Computed values

InGaZnO₄ (amorphous, quench rate = 3 K/ps), O atom (of those within 4 Å) whose 1s level changes most at an O vacancy (charge +2) by LAK with a full core hole on r2SCAN geometries (remark: such values missed their lab check; a learned potential made the glass; some sites aren't minima in HSE06; some sites include a lasting rearrangement of the glass) → shift of the centroid of the O K-edge absorption (relative to the same atom without the defect, mean over the 3 sites where it's bonded to 3 In) -0.11 eV, shift of the centroid of the O K-edge absorption (relative to the same atom without the defect, mean over the 3 sites where it's bonded to 1 In, 2 Ga and 1 Zn) 0.01 eV, shift of the centroid of the O K-edge absorption (relative to the same atom without the defect, mean over the 4 sites where it's bonded to 1 In, 1 Ga and 1 Zn) 0.03 eV, shift of the centroid of the O K-edge absorption (relative to the same atom without the defect, mean over the 4 sites where it's bonded to 1 In, 1 Ga and 2 Zn) -0.24 eV